Simulation summary

r²SCAN run on K6S2Se in Immm finished: density ρ = 1.98 g cm⁻³, decomposition energy (negative if stable) = 2 meV/atom, cohesive energy Ec = 2.78 eV per atom
r²SCAN run on Be3GeN5P in P-4 finished: compression modulus = 225 GPa
r2SCAN+rVV10 run on (130)-oriented GeHg2Se2Te2 surface in C2 finished: γ_surf = 0.40 J/m^2
r²SCAN run on Cr2N4Zr in Pbcn finished: magnetic moment per atom = 0.00 Bohr magnetons per atom